{"compound": "orthorhombic RuP4", "space_group": "C2221", "method": "MACE-MPA-0 (machine-learned potential)", "ΔHf [eV atom⁻¹]": -0.4}
{"compound": "monoclinic ordered Sc0.5Ga0.25Al0.25N", "space_group": "Cm", "method": "r²SCAN+rVV10", "remark": "doubtful: it includes the strain energy of another functional's geometry", "ΔHf [eV atom⁻¹]": -1.5}
{"compound": "trigonal ordered CdS0.25Te0.75", "space_group": "P3m1", "method": "GGA-PBEsol", "ΔHf [eV atom⁻¹]": -0.4}
{"compound": "cubic ordered Sn0.5Si0.5C2P4", "space_group": "P-43m", "method": "GGA-PBEsol", "ΔHf [eV atom⁻¹]": 1.5}
{"compound": "LuAuPd4", "space_group": "F-43m", "method": "MS0", "ΔHf [eV atom⁻¹]": -0.6}
{"compound": "Ba2Pd4AuP3", "space_group": "P-4m2", "method": "HSE", "ΔHf [eV atom⁻¹]": -0.7}
{"compound": "monoclinic Ba5YN6", "space_group": "C2/m", "method": "MACE-MPA-0 (machine-learned potential)", "ΔHf [eV atom⁻¹]": -0.2}
{"compound": "orthorhombic PdAu5Ag4", "space_group": "Cmmm", "method": "WC", "ΔHf [eV atom⁻¹]": -0.1}
{"compound": "cubic TiS2", "space_group": "Pa-3", "method": "DFT-LDA", "remark": "doubtful: it includes the strain energy of another functional's geometry", "ΔHf [eV atom⁻¹]": -1.2, "expt.": "TiS2 (P-3m1): formation enthalpy -407.1 kJ/mol (298 K)"}
{"compound": "Na2In2S3Te", "space_group": "C2", "method": "AM05", "ΔHf [eV atom⁻¹]": -0.8}
{"compound": "orthorhombic Li3NpO4", "space_group": "Fmmm", "method": "N12", "remark": "doubtful: it includes the strain energy of another functional's geometry", "ΔHf [eV atom⁻¹]": -2.4}
{"compound": "ScBi2Se4", "space_group": "R-3m", "method": "PET-OMat-S (machine-learned potential)", "remark": "doubtful: it includes the strain energy of another functional's geometry", "ΔHf [eV atom⁻¹]": -0.7}
{"compound": "tetragonal LaNb2Si2C", "space_group": "P4/mmm", "method": "vdW-DF-cx", "remark": "doubtful: it includes the strain energy of another functional's geometry", "ΔHf [eV atom⁻¹]": -0.7}
{"compound": "monoclinic Ba4SbTe2I", "space_group": "P2", "method": "r²SCAN", "ΔHf [eV atom⁻¹]": -1.9}
{"compound": "AgCu2I4", "space_group": "P-42m", "method": "vdW-DF3-opt2", "remark": "doubtful: it includes the strain energy of another functional's geometry", "ΔHf [eV atom⁻¹]": -0.4}
{"compound": "tetragonal TaNbSe", "space_group": "P4mm", "method": "rVV10", "ΔHf [eV atom⁻¹]": -0.4}
{"compound": "Cd2HgZnS4", "space_group": "P1", "method": "LAK", "remark": "doubtful: it includes the strain energy of another functional's geometry", "ΔHf [eV atom⁻¹]": -0.7}
{"compound": "orthorhombic InGa4AlAs6", "space_group": "Pmm2", "method": "r²SCAN", "ΔHf [eV atom⁻¹]": -0.5}
{"compound": "orthorhombic HfFe5B2", "space_group": "Immm", "method": "RPA@PBEsol", "remark": "doubtful: it includes the strain energy of another functional's geometry", "ΔHf [eV atom⁻¹]": -0.3}
{"compound": "orthorhombic Au2CuAgIn4Te8", "space_group": "Amm2", "method": "r²SCAN", "ΔHf [eV atom⁻¹]": -0.3}
{"compound": "rhombohedral Lu6UO12", "space_group": "R-3", "method": "r²SCAN", "remark": "doubtful: it includes the strain energy of another functional's geometry", "ΔHf [eV atom⁻¹]": -3.8}
{"compound": "trigonal Cd2Al2Te4Se", "space_group": "P-3m1", "method": "MS2", "remark": "doubtful: it includes the strain energy of another functional's geometry", "ΔHf [eV atom⁻¹]": -0.4}
{"compound": "orthorhombic ordered W0.5Mo0.5IrNi2", "space_group": "Amm2", "method": "GGA-PBEsol", "ΔHf [eV atom⁻¹]": -0.2}
{"compound": "orthorhombic Co2N", "space_group": "Pbcn", "method": "GGA-PBEsol", "ΔHf [eV atom⁻¹]": 0.0}